First-principles data

Q: What does DD-r2SCANH with spin-orbit coupling give for K3Bi2SbSe6 (space group C2/m, #12)?
A: The computed VBM–CBM gap is 1.23 eV.

Q: What does r²SCAN give for TaNbC2 (space group R-3m)?
A: The E_form is -0.67 eV/atom.